Relaxed structures from a DFT study of S on As's site at the Al core of the 30° Shockley partial in AlAs (F-43m)

They can include metastable forms and reference structures, such as a clean host or a free molecule. Learned potentials proposed many of the starting structures, and made any amorphous part.

The defect in the perfect supercell (Al288As287S), relaxed in r2SCAN:
576
Lattice="20.8685 -19.675 0 20.8685 19.675 0 0 0 16.0646" pbc="T T T"
As 20.867 -17.217 0
Al 23.187 -16.396 -0.001
As 16.231 -13.937 0
As 23.187 -13.937 -0.001
Al 18.55 -13.117 0
Al 25.506 -13.117 -0.001
As 11.594 -10.658 0.001
As 18.55 -10.658 -0.001
As 25.507 -10.657 -0.002
Al 13.913 -9.837 0
Al 20.868 -9.837 -0.001
Al 27.825 -9.839 0
As 13.913 -7.378 0
As 20.869 -7.378 -0.001
Al 9.275 -6.559 0
Al 16.231 -6.557 0
Al 23.186 -6.558 -0.001
Al 30.138 -6.567 0.009
As 9.274 -4.099 0
As 16.232 -4.098 -0.001
As 23.189 -4.098 -0.002
As 37.075 -4.106 -0.001
Al 4.637 -3.279 0
Al 11.593 -3.279 0
Al 18.55 -3.278 -0.001
Al 25.505 -3.277 0
Al 32.456 -3.273 0.012
As 4.637 -0.82 0
As 11.593 -0.819 -0.001
As 18.549 -0.818 -0.001
As 25.505 -0.819 -0.001
As 39.414 -0.821 0.001
Al 0.001 0 0
Al 6.956 0 0
Al 13.912 0 -0.001
Al 20.867 0.001 -0.001
Al 27.819 0.004 0.002
Al 34.786 0.008 0.011
As 6.956 2.46 -0.001
As 13.912 2.461 -0.001
As 20.868 2.46 -0.001
As 27.824 2.46 0
As 34.781 2.46 0.001
Al 9.274 3.28 -0.001
Al 16.23 3.281 -0.001
Al 23.186 3.28 0
Al 30.141 3.278 0.002
Al 37.102 3.28 0.002
As 9.275 5.742 -0.001
As 23.187 5.739 0
As 30.145 5.736 0.001
Al 18.55 6.557 -0.001
Al 25.506 6.558 0.001
Al 32.462 6.559 0.001
As 11.593 9.023 0
As 18.551 9.018 0
As 25.507 9.017 0.001
Al 20.871 9.836 0
Al 27.826 9.836 0.001
As 20.87 12.296 0.001
As 27.825 12.295 0.001
Al 16.242 13.109 -0.001
Al 23.19 13.116 0
As 23.184 15.575 0
Al 19.712 -16.394 2.009
As 19.71 -13.935 2.008
As 26.664 -13.937 2.007
Al 15.072 -13.117 2.009
Al 22.029 -13.116 2.008
As 15.072 -10.658 2.008
As 22.029 -10.656 2.007
As 28.982 -10.658 2.008
Al 10.435 -9.838 2.009
Al 17.391 -9.837 2.008
Al 24.347 -9.837 2.007
As 10.434 -7.379 2.009
As 17.391 -7.378 2.007
As 24.348 -7.377 2.006
As 31.3 -7.382 2.011
Al 12.753 -6.558 2.008
Al 19.709 -6.557 2.007
Al 26.665 -6.559 2.008
Al 33.615 -6.566 2.018
As 5.795 -4.1 2.008
As 12.753 -4.098 2.008
As 19.711 -4.098 2.007
As 26.68 -4.099 1.999
As 33.631 -4.106 1.988
Al 8.115 -3.28 2.008
Al 15.072 -3.279 2.007
Al 22.029 -3.278 2.007
Al 28.998 -3.276 2.006
Al 35.946 -3.27 2.018
As 1.157 -0.821 2.008
As 8.115 -0.82 2.008
As 15.071 -0.819 2.007
As 22.028 -0.819 2.007
As 28.986 -0.822 2.004
As 35.943 -0.816 2.013
Al 3.478 -0.001 2.008
Al 10.434 0 2.007
Al 17.39 0.001 2.007
Al 24.345 0.001 2.008
Al 31.304 -0.013 2.008
Al 38.264 0.005 2.013
As 31.308 2.446 2.003
As 3.477 2.459 2.008
As 10.434 2.461 2.007
As 17.389 2.462 2.007
As 24.346 2.46 2.008
As 38.26 2.461 2.01
Al 5.796 3.278 2.008
Al 12.752 3.28 2.006
Al 19.709 3.279 2.007
Al 26.664 3.279 2.01
Al 33.623 3.28 2.011
As 12.752 5.742 2.006
As 19.709 5.739 2.008
As 26.666 5.738 2.009
As 33.622 5.737 2.008
Al 8.114 6.556 2.008
Al 15.069 6.565 2.003
Al 22.028 6.558 2.008
Al 28.985 6.556 2.01
As 15.067 9.032 2
As 22.029 9.017 2.009
As 28.985 9.015 2.009
Al 10.431 9.831 2.01
Al 17.392 9.836 2.006
Al 24.348 9.837 2.009
As 17.391 12.298 2.009
As 24.347 12.296 2.009
Al 19.712 13.116 2.007
Al 26.666 13.115 2.009
As 19.697 15.576 2.002
Al 22.023 16.396 2.006
As 20.869 -17.215 4.017
Al 23.188 -16.395 4.016
As 16.232 -13.935 4.017
As 23.187 -13.936 4.016
Al 18.551 -13.114 4.016
Al 25.505 -13.118 4.016
As 11.594 -10.659 4.016
As 18.551 -10.656 4.016
As 25.505 -10.658 4.015
Al 13.913 -9.837 4.016
Al 20.869 -9.836 4.015
Al 27.822 -9.84 4.016
As 13.913 -7.378 4.016
As 20.87 -7.377 4.015
As 27.823 -7.38 4.015
Al 9.275 -6.559 4.017
Al 16.231 -6.557 4.016
Al 23.188 -6.557 4.014
Al 30.138 -6.562 4.02
As 9.273 -4.099 4.016
As 16.232 -4.098 4.016
As 23.195 -4.098 4.012
As 30.146 -4.103 4.014
As 37.099 -4.099 4.019
Al 4.635 -3.28 4.015
Al 11.593 -3.279 4.016
Al 18.551 -3.277 4.016
Al 25.514 -3.279 4.011
Al 32.456 -3.276 4.011
As 4.636 -0.821 4.016
As 11.593 -0.819 4.015
As 18.55 -0.818 4.016
As 25.509 -0.821 4.014
As 32.467 -0.822 4.015
As 39.42 -0.819 4.018
Al 0.003 0.002 4.017
Al 6.955 -0.001 4.016
Al 13.911 0.001 4.015
Al 20.868 0.001 4.015
Al 27.825 -0.001 4.016
Al 34.783 0.007 4.021
As 6.955 2.459 4.016
As 13.911 2.461 4.014
As 20.868 2.46 4.016
As 27.827 2.457 4.015
As 34.783 2.462 4.018
Al 9.274 3.277 4.015
Al 16.229 3.283 4.013
Al 23.186 3.279 4.016
Al 30.146 3.273 4.014
Al 37.102 3.283 4.018
As 9.274 5.738 4.015
As 16.228 5.745 4.012
As 23.187 5.738 4.016
As 30.146 5.732 4.015
Al 11.591 6.555 4.015
Al 18.548 6.559 4.015
Al 25.506 6.558 4.017
Al 32.463 6.558 4.017
As 11.593 9.016 4.016
As 18.548 9.019 4.015
As 25.506 9.017 4.017
Al 13.909 9.836 4.016
Al 20.868 9.838 4.015
Al 27.826 9.835 4.018
As 13.913 12.298 4.017
As 20.867 12.298 4.016
As 27.825 12.295 4.017
Al 16.231 13.117 4.017
Al 23.187 13.117 4.016
As 23.181 15.576 4.014
Al 18.551 16.399 4.017
Al 19.711 -16.393 6.025
As 19.71 -13.935 6.024
As 26.664 -13.937 6.024
Al 15.073 -13.114 6.025
Al 22.029 -13.116 6.024
As 15.073 -10.656 6.024
As 22.028 -10.656 6.024
As 28.983 -10.659 6.023
Al 10.435 -9.839 6.025
Al 17.391 -9.836 6.024
Al 24.345 -9.838 6.023
As 10.434 -7.379 6.024
As 17.392 -7.377 6.024
As 24.346 -7.378 6.023
As 31.302 -7.381 6.023
Al 12.753 -6.559 6.024
Al 19.71 -6.557 6.023
Al 26.664 -6.559 6.023
Al 33.617 -6.559 6.023
As 5.792 -4.1 6.025
As 12.753 -4.099 6.024
As 19.714 -4.097 6.023
As 26.669 -4.1 6.023
As 33.622 -4.099 6.024
Al 8.113 -3.28 6.024
Al 15.072 -3.278 6.024
Al 22.034 -3.279 6.022
Al 28.984 -3.279 6.024
Al 35.94 -3.275 6.025
As 1.159 -0.82 6.025
As 8.114 -0.821 6.024
As 15.071 -0.818 6.023
As 22.03 -0.819 6.023
As 28.986 -0.822 6.024
As 35.943 -0.818 6.025
Al 3.479 0 6.024
Al 10.433 -0.001 6.024
Al 17.389 0.003 6.023
Al 24.348 -0.001 6.023
Al 31.302 -0.001 6.025
Al 38.262 0.004 6.024
As 3.478 2.459 6.024
As 10.433 2.459 6.023
As 17.388 2.464 6.023
As 24.349 2.458 6.023
As 31.306 2.456 6.025
As 38.26 2.461 6.025
Al 5.797 3.278 6.024
Al 12.752 3.278 6.023
Al 19.708 3.28 6.023
Al 26.667 3.277 6.024
Al 33.622 3.281 6.025
As 12.752 5.739 6.023
As 19.708 5.74 6.023
As 26.667 5.736 6.024
As 33.623 5.739 6.025
Al 8.114 6.556 6.023
Al 15.07 6.559 6.023
Al 22.027 6.559 6.024
Al 28.987 6.552 6.025
As 15.07 9.02 6.023
As 22.026 9.019 6.024
As 28.986 9.012 6.025
Al 10.432 9.834 6.023
Al 17.39 9.836 6.023
Al 24.346 9.837 6.025
As 17.39 12.297 6.024
As 24.345 12.297 6.025
Al 19.71 13.117 6.025
Al 26.665 13.116 6.025
As 19.707 15.576 6.025
Al 22.027 16.396 6.025
As 20.869 -17.215 8.032
Al 23.188 -16.395 8.032
As 16.232 -13.935 8.033
As 23.187 -13.936 8.032
Al 18.551 -13.115 8.032
Al 25.505 -13.118 8.031
As 11.595 -10.659 8.033
As 18.55 -10.656 8.032
As 25.505 -10.658 8.031
Al 13.913 -9.837 8.033
Al 20.869 -9.836 8.032
Al 27.822 -9.84 8.03
As 13.913 -7.378 8.032
As 20.87 -7.377 8.031
As 27.823 -7.38 8.03
Al 9.275 -6.559 8.032
Al 16.232 -6.557 8.032
Al 23.187 -6.557 8.031
Al 30.138 -6.562 8.027
As 9.273 -4.099 8.032
As 16.232 -4.098 8.031
As 23.194 -4.098 8.032
As 30.147 -4.103 8.033
As 37.099 -4.1 8.031
Al 4.634 -3.28 8.034
Al 11.593 -3.279 8.032
Al 18.551 -3.278 8.03
Al 25.512 -3.279 8.034
Al 32.457 -3.275 8.037
As 4.636 -0.821 8.033
As 11.593 -0.819 8.032
As 18.549 -0.818 8.03
As 25.509 -0.821 8.033
As 32.467 -0.821 8.034
As 39.419 -0.819 8.032
Al 0.002 0.002 8.033
Al 6.955 -0.001 8.032
Al 13.911 0.001 8.031
Al 20.868 0.001 8.03
Al 27.825 0 8.032
Al 34.783 0.006 8.028
As 6.955 2.458 8.032
As 13.911 2.461 8.031
As 20.868 2.46 8.03
As 27.827 2.457 8.034
As 34.783 2.461 8.033
Al 9.274 3.277 8.031
Al 16.229 3.283 8.032
Al 23.187 3.279 8.03
Al 30.146 3.271 8.036
Al 37.102 3.283 8.032
As 9.274 5.737 8.031
As 16.228 5.744 8.034
As 23.187 5.738 8.031
As 30.147 5.731 8.035
Al 11.592 6.555 8.031
Al 18.548 6.559 8.032
Al 25.506 6.557 8.032
Al 32.463 6.558 8.034
As 11.592 9.016 8.03
As 18.548 9.019 8.032
As 25.507 9.017 8.032
Al 13.909 9.836 8.03
Al 20.868 9.837 8.033
Al 27.826 9.835 8.032
As 13.912 12.297 8.03
As 20.867 12.297 8.033
As 27.825 12.295 8.032
Al 16.231 13.116 8.032
Al 23.187 13.117 8.033
As 23.18 15.576 8.036
Al 18.55 16.398 8.032
Al 19.712 -16.394 10.04
As 19.71 -13.936 10.04
As 26.664 -13.937 10.04
Al 15.072 -13.117 10.041
Al 22.029 -13.116 10.04
As 15.072 -10.658 10.041
As 22.029 -10.656 10.04
As 28.982 -10.658 10.038
Al 10.435 -9.838 10.041
Al 17.391 -9.837 10.04
Al 24.347 -9.837 10.039
As 10.435 -7.379 10.04
As 17.391 -7.378 10.04
As 24.348 -7.377 10.039
As 31.3 -7.382 10.035
Al 12.753 -6.558 10.04
Al 19.709 -6.557 10.039
Al 26.665 -6.559 10.037
Al 33.614 -6.566 10.03
As 5.795 -4.1 10.041
As 12.753 -4.099 10.04
As 19.71 -4.098 10.039
As 26.678 -4.099 10.045
Al 8.115 -3.28 10.04
Al 15.072 -3.279 10.039
Al 22.029 -3.278 10.038
Al 28.997 -3.276 10.041
Al 35.945 -3.27 10.031
As 1.157 -0.821 10.042
As 8.115 -0.82 10.04
As 15.071 -0.819 10.039
As 22.028 -0.819 10.038
As 28.986 -0.822 10.044
As 35.943 -0.816 10.037
Al 3.478 -0.001 10.041
Al 10.434 0 10.04
Al 17.39 0.001 10.039
Al 24.345 0.001 10.038
Al 31.305 -0.015 10.042
Al 38.264 0.005 10.037
As 31.308 2.445 10.048
As 3.477 2.458 10.041
As 10.434 2.461 10.04
As 17.389 2.462 10.039
As 24.346 2.46 10.039
As 38.26 2.461 10.04
Al 5.796 3.278 10.04
Al 12.752 3.28 10.04
Al 19.709 3.279 10.039
Al 26.664 3.279 10.04
Al 33.622 3.279 10.04
As 12.752 5.742 10.04
As 19.709 5.739 10.039
As 26.666 5.737 10.04
As 33.622 5.736 10.042
Al 8.114 6.556 10.039
Al 15.069 6.564 10.042
Al 22.028 6.557 10.039
Al 28.985 6.556 10.04
As 15.067 9.03 10.046
As 22.029 9.017 10.039
As 28.985 9.015 10.04
Al 10.431 9.831 10.035
Al 17.391 9.836 10.041
Al 24.348 9.836 10.04
As 17.39 12.297 10.039
As 24.347 12.296 10.04
Al 19.711 13.116 10.041
Al 26.666 13.115 10.04
As 19.695 15.575 10.048
Al 22.021 16.395 10.045
As 33.631 -4.106 10.06
As 20.866 -17.217 12.049
Al 23.187 -16.396 12.049
As 16.231 -13.938 12.049
As 23.187 -13.937 12.048
Al 18.55 -13.117 12.049
Al 25.506 -13.117 12.048
As 11.594 -10.658 12.049
As 18.55 -10.658 12.048
As 25.506 -10.657 12.048
Al 13.913 -9.837 12.049
Al 20.868 -9.837 12.048
Al 27.824 -9.84 12.046
As 13.913 -7.378 12.048
As 20.869 -7.378 12.047
As 27.824 -7.379 12.047
Al 9.275 -6.559 12.049
Al 16.231 -6.558 12.048
Al 23.186 -6.558 12.047
Al 30.137 -6.566 12.038
As 9.274 -4.099 12.048
As 16.232 -4.098 12.047
As 23.189 -4.099 12.047
Al 4.637 -3.28 12.049
Al 11.593 -3.279 12.048
Al 18.55 -3.278 12.047
Al 25.505 -3.277 12.046
Al 32.453 -3.277 12.036
As 4.637 -0.82 12.049
As 11.593 -0.819 12.048
As 18.549 -0.818 12.047
As 25.504 -0.819 12.047
As 39.414 -0.821 12.048
Al 0.001 0 12.05
Al 6.956 0 12.048
Al 13.912 0 12.047
Al 20.867 0.001 12.046
Al 27.818 0.004 12.046
Al 34.787 0.008 12.039
As 6.956 2.46 12.048
As 13.912 2.461 12.047
As 20.868 2.46 12.047
As 27.824 2.46 12.049
Al 9.275 3.28 12.048
Al 16.23 3.281 12.047
Al 23.186 3.28 12.047
Al 30.141 3.279 12.048
Al 37.101 3.279 12.048
As 9.275 5.741 12.047
As 16.23 5.742 12.047
As 23.188 5.738 12.047
As 30.145 5.736 12.049
Al 11.593 6.558 12.047
Al 18.55 6.557 12.048
Al 25.506 6.558 12.048
Al 32.462 6.558 12.049
As 11.592 9.023 12.046
As 18.551 9.017 12.047
As 25.507 9.017 12.048
Al 20.871 9.835 12.048
Al 27.826 9.836 12.049
As 13.91 12.324 12.05
As 20.87 12.295 12.048
As 27.825 12.295 12.048
Al 16.241 13.109 12.049
Al 23.19 13.116 12.049
As 23.184 15.575 12.049
As 30.158 -4.107 12.068
As 37.072 -4.106 12.052
As 32.475 -0.835 12.069
As 34.781 2.459 12.05
Al 13.906 9.844 12.057
Al 18.541 16.4 12.059
Al 19.705 -16.402 14.057
As 19.706 -13.942 14.056
As 26.669 -13.931 14.056
Al 15.072 -13.116 14.057
Al 22.026 -13.119 14.056
As 15.072 -10.658 14.057
As 22.027 -10.659 14.056
As 28.993 -10.644 14.055
Al 10.435 -9.838 14.057
Al 17.391 -9.837 14.056
Al 24.345 -9.839 14.056
As 10.434 -7.379 14.057
As 17.391 -7.378 14.056
As 24.347 -7.378 14.055
As 31.308 -7.35 14.056
Al 12.753 -6.558 14.056
Al 19.709 -6.557 14.056
Al 26.663 -6.559 14.055
Al 33.622 -6.57 14.053
As 5.795 -4.1 14.057
As 12.753 -4.099 14.056
As 19.71 -4.098 14.055
As 26.665 -4.1 14.055
S 33.622 -4.099 14.057
Al 8.115 -3.28 14.056
Al 15.072 -3.279 14.056
Al 22.028 -3.278 14.055
Al 28.974 -3.271 14.056
Al 35.954 -3.276 14.06
As 1.158 -0.82 14.057
As 8.115 -0.82 14.056
As 15.071 -0.819 14.055
As 22.027 -0.819 14.055
As 28.98 -0.817 14.056
As 35.916 -0.833 14.057
Al 3.48 0.001 14.057
Al 10.434 0 14.056
Al 17.39 0.001 14.055
Al 24.344 0.001 14.055
Al 31.292 0.007 14.057
Al 38.257 -0.014 14.057
As 38.25 2.447 14.058
As 3.479 2.461 14.056
As 10.434 2.461 14.056
As 17.389 2.462 14.055
As 24.346 2.46 14.056
As 31.303 2.459 14.057
Al 5.799 3.282 14.056
Al 12.752 3.279 14.055
Al 19.709 3.279 14.056
Al 26.663 3.28 14.057
Al 33.622 3.28 14.057
As 12.753 5.741 14.055
As 19.71 5.739 14.055
As 26.665 5.738 14.057
As 33.622 5.737 14.057
Al 8.12 6.564 14.055
Al 15.071 6.559 14.055
Al 22.029 6.557 14.056
Al 28.984 6.556 14.057
As 15.073 9.024 14.056
As 22.029 9.017 14.056
As 28.985 9.015 14.057
Al 10.446 9.844 14.056
Al 17.396 9.832 14.055
Al 24.349 9.836 14.057
As 17.395 12.294 14.056
As 24.347 12.296 14.057
Al 19.717 13.114 14.057
Al 26.667 13.115 14.057
As 19.705 15.573 14.057
Al 22.029 16.396 14.057
As 30.161 -4.107 16.043
As 32.475 -0.832 16.045
As 27.824 -7.378 16.062
As 16.23 5.742 16.063
Al 11.593 6.558 16.063
Al 13.905 9.845 16.053
As 13.909 12.326 16.06
Al 18.543 16.4 16.056
